Crystal; Case; Theory; Remark; Portion of the band attributable to the stated motion [%]
α-cristobalite SiO2(101) with 4.9 NH2 per nm²; "band of the rock of CH3 bonded to C (the 2nd highest in wavenumber of 4 such; 3 modes per cell) at the reacting site after the step N-H* + Hf(NEtMe)4 → N-Hf(NEtMe)3* + HNEtMe, 1.6 nm² cell"; r2SCAN+rVV10; "one of several forms of this termination; the product may have lower forms"; 42